formula & case & method & remark & result \\
\hline
wurtzite AlN with Ga on 12.5% of the cation sites and Lu on 12.5% of the cation sites & stress-free, one quasi-random Al36Ga6Lu6N48 cell, single domain & DFT (LDA) & not checked against measurements & piezoelectric constant e33 1.71 C/m²; piezoelectric constant e31 -0.66 C/m²; piezoelectric constant e15 -0.36 C/m²; piezoelectric constant e31,f of a clamped film -1.36 C/m² \\
wurtzite-type Al0.75Sc0.25N containing Zr at 6.25% of cation sites and charge-balancing cation vacancies at 2.08% of cation sites & single-domain (0001) epitaxial film, +1% biaxial strain, alloy modeled by one Al32Sc12Zr3N48 SQS & DFT (r2SCAN) & not checked against measurements & piezoelectric constant e33 2.86 C/m²; piezoelectric constant e31 -0.60 C/m²; piezoelectric constant e15 -0.14 C/m²; piezoelectric constant e31,f of a clamped film -2.33 C/m² \\
Cd-substituted wurtzite ZnO (16.7% cation-site substitution) & fully relaxed, single Zn40Cd8O48 SQS, single domain & r2SCAN+rVV10 & not checked against measurements & piezoelectric constant e33 1.41 C/m²; piezoelectric constant e31 -0.68 C/m²; piezoelectric constant e15 -0.54 C/m²; piezoelectric constant e31,f of a clamped film -1.50 C/m² \\
wz-AlN containing Mg and Zr at overall cation-site fractions of 12.5% and 12.5%, with the dopants filling consecutive (0001) cation layers in turn & fully relaxed Al36Mg6Zr6N48 supercell, single-domain & DFT-PBEsol & not checked against measurements & piezoelectric constant e33 1.40 C/m²; piezoelectric constant e31 -0.50 C/m²; piezoelectric constant e15 -0.48 C/m²; piezoelectric constant e31,f of a clamped film -1.04 C/m² \\
Mg-doped wurtzite ZnO with Mg on 25% of cation sites, filling adjacent (0001) planes one after another & fully relaxed Zn36Mg12O48 supercell, single-domain & DFT (r2SCAN) & not checked against measurements & piezoelectric constant e33 1.37 C/m²; piezoelectric constant e31 -0.61 C/m²; piezoelectric constant e15 -0.47 C/m²; piezoelectric constant e31,f of a clamped film -1.33 C/m² \\
Gd- and Ta-codoped o-Hf0.5Zr0.5O2 (Pca2₁), Gd at 6.25% and Ta at 6.25% of the cation sublattice & 0 GPa, Hf14Zr14Gd2Ta2O64 quasirandom supercell, single configuration, single domain, 1-axis on the long axis, 3-axis on the polarization vector as defined from cubic fluorite & DFT (LDA) & not checked against measurements & piezoelectric constant e33 -1.67 C/m²; piezoelectric constant e31 -1.29 C/m²; piezoelectric constant e32 -1.52 C/m²; piezoelectric constant e15 -0.16 C/m²; piezoelectric constant e24 0.78 C/m² \\
Sn-doped polar orthorhombic HfO2 (Pca2₁) with Sn on 6.25% of cation sites & Hf30Sn2O64 SQS (one configuration), (111) film, in-plane strain -2% biaxial, single domain, long axis labelled 1, polarization axis labelled 3 with its sense taken from the fluorite parent & r2SCAN+rVV10 & not checked against measurements & piezoelectric constant e33 -1.82 C/m²; piezoelectric constant e31 -1.35 C/m²; piezoelectric constant e32 -1.52 C/m²; piezoelectric constant e15 -0.16 C/m²; piezoelectric constant e24 0.63 C/m² \\
Mg/Zr co-substituted wurtzite GaN with cation-site fractions of 8.33% Mg and 8.33% Zr & single-domain (0001) epitaxial film, +2% biaxial strain, alloy modeled by one Ga40Mg4Zr4N48 SQS & DFT-PBEsol & not checked against measurements & piezoelectric constant e33 1.58 C/m²; piezoelectric constant e31 -0.31 C/m²; piezoelectric constant e15 -0.19 C/m²; piezoelectric constant e31,f of a clamped film -0.86 C/m² \\
polar Pca2₁ ZrO2 with cation-site Y and anion-site F fractions of 6.25% and 3.12% respectively & 0 GPa, Zr30Y2O62F2 quasirandom supercell, single configuration, single domain, 1-axis on the long axis, 3-axis on the polarization vector as defined from cubic fluorite & hybrid DFT (HSE06) & not checked against measurements & piezoelectric constant e33 -1.31 C/m²; piezoelectric constant e31 -1.90 C/m²; piezoelectric constant e32 -1.70 C/m²; piezoelectric constant e15 -0.33 C/m²; piezoelectric constant e24 0.62 C/m² \\
orthorhombic Pca2_1 HfO2 with Al and Ce on 12.5% and 6.25% of the cation sites and compensating V_O on 3.12% of the O sites & 0 GPa, Hf26Al4Ce2O62 quasirandom supercell, single configuration, single domain, 1-axis on the long axis, 3-axis on the polarization vector as defined from cubic fluorite & hybrid DFT (HSE06) & not checked against measurements; the polar phase is strongly distorted & piezoelectric constant e33 -2.74 C/m²; piezoelectric constant e31 -3.34 C/m²; piezoelectric constant e32 -2.73 C/m²; piezoelectric constant e15 -0.43 C/m²; piezoelectric constant e24 0.43 C/m² \\
wurtzite AlN with charge-compensating vacancies on 2.08% of cation sites and 2.08% of N sites & fully relaxed Al47N47 supercell, single-domain & DFT-PBEsol & - & piezoelectric constant e33 1.62 C/m²; piezoelectric constant e31 -0.64 C/m²; piezoelectric constant e15 -0.32 C/m²; piezoelectric constant e31,f of a clamped film -1.16 C/m² \\
Lu-substituted polar orthorhombic Hf0.5Zr0.5O2 with Lu on 18.8% of cation sites and 4.69% of the O sites vacant to compensate it & 0 GPa, Hf13Zr13Lu6O61 quasirandom supercell, single configuration, single domain, 1-axis on the long axis, 3-axis on the polarization vector as defined from cubic fluorite & hybrid DFT (HSE06) & not checked against measurements; the polar phase is strongly distorted & piezoelectric constant e33 -0.26 C/m²; piezoelectric constant e31 -0.11 C/m²; piezoelectric constant e32 -0.53 C/m²; piezoelectric constant e15 0.16 C/m²; piezoelectric constant e24 0.70 C/m² \\
polar Pca2₁ HfO2 with cation-site Sc and anion-site F fractions of 3.12% and 1.56% respectively & 0 GPa, Hf31ScO63F quasirandom supercell, single configuration, single domain, 1-axis on the long axis, 3-axis on the polarization vector as defined from cubic fluorite & DFT (r2SCAN) & not checked against measurements & piezoelectric constant e33 -1.22 C/m²; piezoelectric constant e31 -1.79 C/m²; piezoelectric constant e32 -1.43 C/m²; piezoelectric constant e15 -0.30 C/m²; piezoelectric constant e24 0.60 C/m² \\
Sc-substituted polar orthorhombic Hf0.5Zr0.5O2 with Sc on 6.25% of cation sites and 1.56% of the O sites vacant to compensate it & Hf15Zr15Sc2O63 SQS (one configuration), (111) film, in-plane strain 0% biaxial, single domain, long axis labelled 1, polarization axis labelled 3 with its sense taken from the fluorite parent & r2SCAN+rVV10 & not checked against measurements & piezoelectric constant e33 -1.24 C/m²; piezoelectric constant e31 -1.29 C/m²; piezoelectric constant e32 -1.49 C/m²; piezoelectric constant e15 -0.19 C/m²; piezoelectric constant e24 0.68 C/m² \\
polar orthorhombic (Pca21) Hf0.5Zr0.5O2 with Sn on 18.8% of the cation sites & stress-free, one quasi-random Hf13Zr13Sn6O64 cell, single domain, axis 1 the long one and 3 along the polarization as counted from fluorite & DFT (r2SCAN) & not checked against measurements & piezoelectric constant e33 -2.49 C/m²; piezoelectric constant e31 -4.13 C/m²; piezoelectric constant e32 -2.28 C/m²; piezoelectric constant e15 -0.67 C/m²; piezoelectric constant e24 0.37 C/m² \\
Sc-substituted wurtzite AlN (20.8% cation-site substitution) & fully relaxed, single Al38Sc10N48 SQS, single domain & DFT (r2SCAN) & - & piezoelectric constant e33 1.99 C/m²; piezoelectric constant e31 -0.67 C/m²; piezoelectric constant e15 -0.28 C/m²; piezoelectric constant e31,f of a clamped film -1.57 C/m² \\